Simulation summary

We ran r2SCAN meta-GGA on Ga2BP3 (space group Cmc21) (-1.5% uniaxial strain along [010]) and found that its static permittivity is 11.0.
We ran r²SCAN+D3(BJ) on tribarium silicate (space group No. 140) and found that its static permittivity is 20.8.
When Li2MgI4 (space group No. 65) is calculated with DFT (PBEsol), the static permittivity is 10.5.
We ran DFT (PBEsol) on TaIrSi (space group F-43m) and found that its static permittivity is 25.3.